DFT results

With PBEsol+DMFT, we obtain for substitutional vanadium on the Sc site (next to 2 C and 1 N) in Sc$_4$CNSe$_2$ (P2/m) (on 1 of 16 sublattice sites) a largest screened d-shell local moment in the paramagnetic phase of 1.723 Bohr magnetons and a largest instantaneous d-shell magnetic moment of 2.369 Bohr magnetons.
With r2SCAN, we obtain for a (101)-oriented slab of V$_2$Fe$_3$Al (slab thickness ca. 11 Å, Miller indices {310} in the underlying cubic lattice, Co substitution at the outermost Fe positions) (remark: doubtful) a net magnetic moment μ of 0.19 Bohr magnetons per atom.
With LDA, we obtain for RbCdInBr$_6$ (P312) (remark: doubtful: it relaxed to a cell whose proportions differ from the given one's by over 8%) a conduction-band effective mass of 0.43 m_0.
With PBEsol, we obtain for the (010) surface of Ba2HfOS3 (Immm) (10.0 Å film) a surface energy σ of 0.64 J/m^2.
With HSE06, we obtain for PbClBr (Pnma) an a-axis length of 7.898 Å, a b of 4.619 Å and a cell length c of 9.501 Å.
With r2SCAN, we obtain for a neutral Ge monovacancy (V$_{\mathrm{Ge}}$) (next to 4 Sn) in SnGe (P-4m2) (32-site supercell) an average DOS within approximately ±0.4 eV of the Fermi level of 0.207 states/eV per atom.
Calculations on substitutional Li on the Pd site (Li$_{\mathrm{Pd}}$) in SrPdAg$_4$ (P-6m2) (on 1 of 6 sublattice sites) with r2SCAN yield an average DOS within approximately ±0.4 eV of the Fermi level of 0.321 states/eV per atom.
Calculations on substitutional P on the O site (P$_{\mathrm{O}}$) (site 1 of 3) in alpha-lanthanum metaborate (on 1 of 36 sublattice sites) with r2SCAN+D4 (remark: doubtful: the cell isn't fully relaxed) yield a total magnetization of the cell of 1 Bohr magnetons and a highest spin moment of any atom of 0.310 Bohr magnetons.
With PBEsol, we obtain for Mn$_3$Ni (I4/mmm) (remark: doubtful; without LO-TO splitting) a highest-frequency Γ mode without LO–TO splitting of 292 cm⁻¹.
Calculations on As substituting for Pd in PdSe2 (Pa-3) (1 in 8) with r2SCAN yield an average DOS within approximately ±0.4 eV of the Fermi level of 0.527 states/eV per atom.
With LDA, we obtain for Mo$_2$Ir$_5$Pt (Amm2) an average DOS within approximately ±0.4 eV of the Fermi level of 0.782 states/eV per atom.
Calculations on a (100)-oriented surface of Ta$_2$WMo$_6$ (C2/m) (12.2-Å-thick slab) with r2SCAN+SOC yield a WF of 3.94 eV.
Calculations on substitutional Hf on the Ti site (Hf$_{\mathrm{Ti}}$) (14-fold site) in Ti$_2$Pt$_2$Cu$_2$InAl (P-4m2) (on 1 of 8 sublattice sites) with BEEF-vdW yield an average DOS within approximately ±0.4 eV of the Fermi level of 0.464 states/eV per atom.
Calculations on a (110)-oriented slab of Hf$_2$RhZn (~9 Å thick) with HSE06 yield an average DOS within approximately ±0.2 eV of the Fermi level of 0.529 states/eV per atom.
With r2SCAN, we obtain for the (001) surface of TaNb11 (Immm) (14.8 Å film) an average DOS within approximately ±0.2 eV of the Fermi level of 1.002 states/eV per atom.
Calculations on Mg2Au2Ag (P4/mbm) with SevenNet-0 (machine-learned potential) yield a formation enthalpy of -0.46 eV per atom.
Calculations on CaMg$_6$Gd (P-6m2) with PBEsol+SOC yield a net magnetic moment μ of 0.98 Bohr magnetons per atom.
With MS1, we obtain for substitutional In on the Mg site (In$_{\mathrm{Mg}}$) (site 2 of 4) in Mg$_7$ZnO$_8$ (R-3m) (dopant: In, 14.3%) (remark: doubtful) a total magnetization of the cell of 0.220 Bohr magnetons and a highest spin moment of any atom of 0.067 Bohr magnetons.
With HSE06, we obtain for neutral Ti on the Ga site (Ti$_{\mathrm{Ga}}$) in Ti$_2$Ga (I4/mmm) (supercell of 27 atoms, under gallium-rich conditions) (remark: doubtful: it includes the strain energy of another functional's geometry) an energy of formation of 1.89 eV.
With PBEsol, we obtain for a (11-20)-oriented slab of Zr$_3$C (~8 Å thick) an average DOS within approximately ±0.2 eV of the Fermi level of 1.033 states/eV per atom.
Calculations on W3VS5Se3 (P3m1) with BEEF-vdW yield an average DOS within approximately ±0.4 eV of the Fermi level of 0.158 states/eV per atom, a spin polarization near E$_F$ of -30.89 % and a highest spin moment of any atom of 0.890 Bohr magnetons.
Calculations on substitutional Rh on the Ir site (Rh$_{\mathrm{Ir}}$) in Zr$_5$Ir$_3$ (P6$_3$/mcm) (on 1 of 12 sublattice sites) with r2SCAN+rVV10 yield an average DOS within approximately ±0.4 eV of the Fermi level of 0.808 states/eV per atom.
Calculations on a (001)-oriented surface of VPd$_2$NiGe$_2$ (P2$_1$/m) (14.4-Å-thick slab) with r2SCAN yield an average DOS within approximately ±0.2 eV of the Fermi level of 0.488 states/eV per atom, a spin polarization near E$_F$ of 11.74 % and a highest spin moment of any atom of 2.259 Bohr magnetons.
Calculations on AgCuAl2Se4 (Amm2) with r2SCAN yield a conduction-band effective mass of 0.16 m_0.